crystal, symmetry, case, method, remark, result
amorphous 1:3:2 indium-gallium-zinc oxide, -, "12 In atoms, non-defective cell, melt-quench realization 6", HSE06 on r2SCAN geometries, "such values missed their lab check, which had only other elements; a learned potential made the glass", all-site mean magnitude of C_Q (e²qQ/h) for ¹¹⁵In 223 MHz; magnitude of the ¹¹⁵In quadrupole coupling constant C_Q averaged over the 6 atoms with 5 O nearest neighbors 270 MHz; magnitude of the ¹¹⁵In quadrupole coupling constant C_Q averaged over the 6 atoms with 6 O nearest neighbors 177 MHz
amorphous Ga-Zn oxide (Ga:Zn = 5:1), -, "Zn atom (bonded to 4 O; 3.36 Å from the defect) at interstitial H (charge +1; as a hydroxyl; nearest metals Ga at 2.4 Å, Ga at 2.4 Å, Ga at 2.8 Å, Ga at 3.0 Å and Ga at 3.1 Å)", HSE06 on r2SCAN geometries, such values missed their lab check; a learned potential made the glass, ⁶⁷Zn quadrupole coupling constant (C_Q) -17.1 MHz
anatase (TiO2), -, "substitutional N on the O site (N_O), μ_tot(q = +6) = 1 μB, μ_tot(q = +5) = 0 μB, q = +5 in a metastable atomic configuration", DD-r2SCAN, "it has rearranged away from the named sites; one charge is never the lowest (negative U); an unsure charge correction; such barriers missed their lab check, and real ones can be far lower", "ΔEb for e⁻ capture (Marcus), initial charge state +6 0.02 eV"
an O vacancy near the interface of amorphous HfO2 on amorphous Al2O3, -, "1.9 Å into the amorphous HfO2 from interface 1, at a site bonded to 3 Hf", HSE06, one site in one model; a metastable level; the glass itself may hold the carrier; the defect moves or rebonds away from this site; a lower structure may be missing; this method missed its lab check, "thermodynamic transition level ε(+2/+1) relative to the valence band maximum of amorphous HfO2 5.55 eV; Ec − E(+2/+1), amorphous HfO2 0.00 eV; thermodynamic transition level ε(+2/+1) relative to the valence band maximum of amorphous Al2O3 5.71 eV; Ec − E(+2/+1), amorphous Al2O3 -0.28 eV"
O diffusion along the coincidence interface of Ru(0001) with O-terminated α-quartz SiO2(0001), -, "13:4 heterointerface supercell, azimuthal angle 13.9°, misfit strain of -0.9% and -0.9% accommodated in SiO2", RPBE, the same calculation in r2SCAN missed its lab check; an idealized interface; some host atoms leave their sites in the lowest form; may depend on the cell's width, O interstitial migration barrier along [2-1-10] 2.17 eV; O interstitial migration barrier along [01-10] 2.17 eV
CH3C(CH2)NH adsorbed on the Hf/N-terminated HfN(100) surface, -, -, optB88-vdW//rev-vdW-DF2, the same calculation in rev-vdW-DF2 missed its lab check, "ΔEf (vs. CH4(g), NH3(g), H2(g)) 1.07 eV"
β-Ga2O3, No. 12, "Mg–Al complex (Mg_Ga–Al_Ga), charge +1, spin 1, on the Ga site with 6 O at a mean 2.00 Å and the Ga site with 6 O at a mean 2.00 Å, about C1 symmetry, nucleus: Ga with 4 O at 1.80 to 1.93 Å, 3.63 Å from the atom with the most spin", r2SCAN on HSE06 geometries, the isotropic part lacks core polarization; in a test radical the isotropic part was over 25% off the all-electron value, gallium-69 contact hyperfine constant -38.3 MHz; axial hyperfine coupling constant b of ⁶⁹Ga (with A∥ = a + 2b) 0.96 MHz
"OH* → H* + O*, NiSi(111), Ni/Si-terminated, 13.0 O·nm⁻² pre-adsorbed", -, slab cell with a surface area of 1.16 nm², RPBE//rev-vdW-DF2, the surface itself rearranges; the layer rearranges into a lower form than its reference; an adsorbed state may be short-lived; the layer has a lower arrangement that the search missed; may include a further rebuilding of the surface, "reverse barrier height, Eb,rev, from products at infinite separation on the surface 0.99 eV"
rutile TiO2 codoped with 2 Y_Ti and 1 W_Ti per 16 f.u., -, "energetically most favorable arrangement found, no external stress, P1 space group, axes of the rutile parent cell with a ≤ b, single-domain fixed-cell response at 0 K", r2SCAN+rVV10 with PBEsol's Born charges and ε∞, "this method missed its lab check; the rutile cell can't hold a distortion that may lower it; the cell is polar, so this may be a frozen ferroelectric's response; undoped rutile TiO2 comes out much too soft", mean zero-frequency dielectric permittivity ε(0) 163; a-axis static dielectric constant 160; static κ along the b axis 136; total (ionic + electronic) dielectric constant in the c direction 194
"a-SiCN:H (21 at.% H, Si46N32C26H28)", -, "reaction Si-C + H2 → Si-H + H-C of one molecule with one Si-C bond, representative scissile bond of 1.91 Å, attacked Si center bearing 2 N and 2 C, departing C bearing 1 H and 3 Si, angled 97°, 112° and 127° from that bond", r2SCAN+rVV10, the glass is a bond-switching model; this glass's gap and easiest reactions may be those of defects, zero-point energy correction to the pre-reaction complex energy (relative to the free gas and the empty glass) 0.06 eV; ΔZPE of reaction (vs. free molecule + bare glass) 0.31 eV
bare m-WO3(001) surface, -, "ordered monolayer of the phosphonic acid C7H9O3P (R-PO(OH)2 → RPO3H* + H*, R = benzyl, H* on a surface anion), 1.84 molecules/nm², 1 per cell", r2SCAN+rVV10 on rev-vdW-DF2 geometries, "not checked against measurements; protons moved, so the layer isn't quite the equation's product", monolayer formation energy per molecule from the uncoated substrate and the vapor (negative values favorable) -2.41 eV
amorphous 4:2:3 indium-gallium-zinc oxide, -, "Ga atom (neighbours O at 1.82, 1.86 and 1.93 Å; H at 1.56 Å; nearest metal Zn at 2.84 Å; 1.56 Å from the defect) at an O vacancy holding one H (charge -1; as H on metal; the missing O was bonded to 1 In, 1 Ga and 1 Zn; nearest metals Ga at 1.8 Å, Zn at 2.5 Å, In at 2.6 Å, Zn at 3.0 Å and In at 3.5 Å)", r2SCAN, "such values missed their lab check; a learned potential made the glass; it may ionize in a larger cell; metals trap two of the electrons, and in HSE06 such forms are almost never as stable as charge +1; the sign means little, as η is near 1", ⁷¹Ga C_Q 27.3 MHz; EFG asymmetry parameter η 0.92
"β-Si3N4(0001) with 6.0 NH2 and 6.0 NH per nm², after adding 1.3 HF per nm²", -, "recoil ejection of HF from the surface, outward-normal kick to the whole HF, not covalently bound, F 0.94 Å below the topmost atom, 1.50 nm² surface cell at 0 K", r2SCAN molecular dynamics, "not checked against measurements; may be off, as the trajectory didn't conserve energy well; the threshold for a recoil of one of its atoms alone could be quite different", recoil ejection threshold 1.48 eV; ratio of threshold recoil energy to frozen-atom removal energy 0.98
isolated W atom adsorbed on Ru(0001) covered by two pseudomorphic Re overlayers, -, -, RPBE, not checked against measurements; the added element's arrangement is assumed, lowest hopping diffusion barrier 0.406 eV
dissociation of adsorbed MoOBr4 into adsorbed MoBr4 and O on Mo/Si-terminated tetragonal MoSi2(110), -, -, optB88-vdW//rev-vdW-DF2, this method puts whole depositions too far uphill, ΔE_rxn (species adsorbed separately) -0.68 eV
glassy Y2O3, -, "reaction Y-O + HBr → Y-Br + H-O of one molecule with one Y-O bond, at one 2.2 Å bond picked for a low transition state, with the attacked Y bonded to 6 O, and the leaving O to 4 Y at angles of 92°, 113° and 136° to the bond, before the molecule comes", r2SCAN+rVV10, a learned potential made the glass, atoms-in-molecules (AIM) charge on the Y undergoing attack 2.19 e; QTAIM charge of the leaving O atom -1.44 e
RuAl, Pm-3m, "randomly placed Sn atoms on Al sites, 11.8 per 100 lattice sites, or 24% of the Al sites", PBEsol, -, density ρ 8.92 g/cm³; volume dilatation referred to a perfect lattice of as many sites (uncertain by no less than 0.5 percentage points) 5.6 %
zinc blende GaP, -, "substitutional Si on the Ga site (Si_Ga), charge +1, Td symmetry, local vibrational mode: the only one, 3-fold degenerate", HSE06 at r2SCAN's lattice, -, harmonic wavenumber for a supercell of 64 lattice sites with single-k-point sampling 471 cm⁻¹
"bilayer α-In2Se3-type In2S3 with neither fourfold side at the interface, sliding from AbBcA BaCcB to AbBcA CbAaC stacking", -, "in-plane lattice strained -4% along both axes, site letters run upward, cations lowercase and anions uppercase", LDA, "not checked against measurements; a layer's own planes slip at some shifts, so it may keep its form only by symmetry", strained lattice constant a (fixed at the isolated layer's value at this strain) 3.672 angstrom; change in the electrostatic potential offset (upper vacuum plateau minus lower) -34.3 mV; 2D switchable OOP polarization (half the absolute change in dipole moment per area) 0.152 pC/m; maximum interlayer shear stress 320 MPa
bixbyite In2O3, Ia-3, "Re on In's site, on the In site with 6 O neighbours at a mean 2.18 Å, net spin 2 μB at charge +2 and 3 μB at charge +1, in a metastable form at charge +2", HSE06 + one-dimensional multiphonon theory, "the host also self-traps holes; from an extrapolated curve; the repulsion is overstated; depends on where the coupling is taken; such values missed their lab check badly, and real capture can be far faster", "hole capture cross section by direct multiphonon emission at room temperature for the defect in charge state +1 3e-23 cm²; hole capture cross section by direct multiphonon emission at 450 K for the defect in charge state +1 4.9e-22 cm²; nonradiative hole capture coefficient at room temperature, direct multiphonon emission, for a centre initially in charge state +1 1.5e-16 cm³/s; apparent activation energy Eσ for hole capture at charge +1, from the cross-section near 300 K 0.18 eV"
reaction Al(acac)Cl2* → Al(acac)Cl* + Cl* on Al-terminated Ni2Al3(10-11), -, acac: acetylacetonate, optB88-vdW//rev-vdW-DF2, this method puts whole depositions too far uphill, ΔE_rxn (species adsorbed separately) -0.32 eV
reaction 5 Ti(C6H6)2(g) + 3 SiH3CH3(g) → Ti5Si3(s) + 10 C6H6(g) + 3/2 C2H4(g) + 6 H2(g), -, -, RPBE//rev-vdW-DF2, "this method missed its lab check, putting depositions too far uphill", ΔE_elec of reaction -5.61 eV; reaction free energy at 200 °C with each gas at 1 bar -11.50 eV; reaction free energy at 300 °C with each gas at 1 bar -12.65 eV; reaction free energy at 400 °C with each gas at 1 bar -13.80 eV
Rh, No. 225, "cleavage along a (111) plane doped with La at Rh sites, Γ_La = 4.0 nm⁻² (1 per 4 primitive 2D cells), cell charge q = 0, cleaved between atomic planes spaced by 2.19 Å", PBEsol on rescaled r2SCAN geometries, the same calculation in r2SCAN missed its lab check; may be of another magnetic state, "E_seg per La atom (bulk → relaxed cleavage surface, negative values weaken cohesion) -3.07 eV; relative change in relaxed cleavage energy compared with the pristine crystal -40.5 %"
wurtzite AlN with As on 2.08% of the anion sites, -, "stress-free, Al48N47As cell", LDA, -, "ε⊥^S (static, E ⊥ c) 8.30; static dielectric constant along c at fixed strain 9.98"
"bare Si(100), with buckled dimers (p(2×2))", -, "band of the Si-N stretch of N bonded to two C, Hf and Si (one mode per cell) at the reacting site after the step HfCp(NMe2)3 → Hf(C5H5)(NMe2)2* + NMe2*, 1.2 nm² cell", PBEsol, not checked against measurements; the product may have lower forms, IIR per cell (E ⊥ surface) 2.8 km/mol
Cu, No. 225, "substitutional Ta-F pair (both on Cu sites), 108 sites, pair separation 4.18 Å, site-to-site distance 3.57 Å, zero shared host neighbours", RPBE on rescaled r2SCAN geometries, "the same calculation in r2SCAN missed its lab check on indium's pairs in Cu and Ag; the interaction reaches far, so further shells and periodic images may matter", binding energy (positive for attraction) -0.031 eV
amorphous In-Ga oxide (In:Ga = 1:1), -, "O atom (bonded to 3 Ga; 3.19 Å from the defect) at interstitial H (charge +1; as a hydroxyl; nearest metals Ga at 2.4 Å, Ga at 2.5 Å, Ga at 2.5 Å, Ga at 2.6 Å and In at 3.2 Å)", r2SCAN, such values missed their lab check; a learned potential made the glass, ¹⁷O quadrupolar coupling constant C_Q 4.89 MHz; EFG asymmetry parameter η 0.43
clean TiN(100) surface, -, "reacted SOCl2 (split into OS (on Ti) and 2 × Cl (on Ti)), adsorbed at a surface density of 0.86 × 10¹⁴ per cm²", r2SCAN on r2SCAN+rVV10 geometries, other products may be lower, adsorbate-modified work function 4.91 eV
Ti2CN, No. 141, "Cl bound to the N vacancy, Cl adjacent to 6 Ti, 8 C, 4 N (vacancy creation included, Cl2(g) reservoir, removed N to the pure element)", RPBE on rescaled r2SCAN geometries, not checked against measurements, solution energy without ZPE correction 3.13 eV; impurity solution energy after r2SCAN zero-point correction 3.18 eV
"Hf0.5Zr0.5O2 (polar orthorhombic, No. 29) doped with Y on 6.25% of cation sites and Cl on 3.12% of anion sites", -, "at zero stress, single quasirandom Hf15Zr15Y2O62Cl2 supercell without domain walls, tensor axes: 1 long axis, 3 along P (P = 0 in fluorite)", PBEsol, not checked against measurements, C44 80 GPa; C55 83 GPa; C66 115 GPa
SiO2 on relaxed Si0.25Ge0.75(001), -, "Ge dangling bond (backed by two Ge and one Si) (charge -1; 0.1 Å into the Si0.25Ge0.75 from the interface; nearest its centre are Ge at 0.0 Å, Si at 2.5 Å and Ge at 2.5 Å) in a stack", PBEsol on HSE06 geometries, atoms' shifts narrowly missed their lab check; one small model of the interface; the alloy is an ordered stand-in, "initial-state Si 2p binding energy shift due to the defect, for a single atom 4.1 Å from the defect centre -0.32 eV; change in Ge 2p binding energy on introducing the defect (initial-state model, 2-atom average at 4.2 Å from the defect centre) -0.33 eV; initial-state Si 2p binding energy shift due to the defect, for a single atom 4.3 Å from the defect centre -0.22 eV"
"hydroxylated monoclinic ZrO2(001), with 7.5 bridging OH per nm²", -, "O atom (in C5H7O2; bonded to C, and to Zr of the surface) of reacted acetylacetone (enol) (split into C5H7O2 (on Zr) and H (on O)), coverage 0.93 per nm²", HSE06 ΔSCF on r2SCAN+rVV10 geometries, not checked against measurements; other products may be lower, O 1s XPS chemical shift from O bound to C in gas-phase acetylacetone (Hacac) -0.97 eV